DFT results

rev-vdW-DF2 predicts that Zr substituting for one Ti atom in the first layer of the Ti(0001) surface (remark: magnetic, but relaxed without spin) has a height of Zr above the clean surface's top atoms of 0.56 Å, a displacement of Zr from the lattice site of 0.56 Å, a distance from Zr to the nearest Ti of 2.94 Å, a Bader charge of Zr of -0.04 e and a largest displacement of a host atom of 0.10 Å.